NiPd2 (space group I4/mcm) by DFT (PBE) -> net moment 0.4 μB/atom
caesium magnesium bromide (CsMgBr3) (space group P63/mmc) by DFT (PBE) -> net moment 0.0 μB/atom
Ba2GdUO6 (space group Fm-3m) by r2SCAN+U (remark: the magnetic order is undecided) -> net moment 0.8 μB/atom
P2O2F4 (space group P21) by r2SCAN+D4 -> net moment 0.0 μB/atom
F6Mn7O4 (space group I-4m2) by r2SCAN+U (remark: the magnetic order is undecided) -> net moment 0.0 μB/atom
Lu5IrSb3 (space group P63/mcm) by r2SCAN meta-GGA (remark: the magnetic order is undecided) -> net moment 0.0 μB/atom
Bi2Li2Na3Pd (space group P-4m2) by r2SCAN meta-GGA -> net moment 0.0 μB/atom
disodium trisilicate (Na2Si3O7) (space group C2/c) by r2SCAN meta-GGA -> net moment 0.0 μB/atom
CsBi (space group I41/a) by DFT (PBE) -> net moment 0.0 μB/atom
Fe5Ge4Ni4 (space group P-43m) by r2SCAN meta-GGA -> net moment 1.3 μB/atom
LiMgP (space group P4/nmm) by HSE06 hybrid DFT -> net moment 0.0 μB/atom
NbO2Ti (space group P4mm) by r2SCAN meta-GGA -> net moment 0.0 μB/atom
AlOsO4 (space group P2/c) by r2SCAN meta-GGA -> net moment 0.0 μB/atom
BiO4Re (space group Cmcm) by DFT (PBE) -> net moment 0.0 μB/atom
Au3Zr (space group Pmmn) by r2SCAN meta-GGA -> net moment 0.0 μB/atom
BaCl4Li2 (space group I-42m) by r2SCAN+rVV10 -> net moment 0.0 μB/atom